Simulation summary

According to r²SCAN, a (130)-oriented surface of Na2BeSe2 [No. 72] has a surface energy σ of 0.38 J/m2.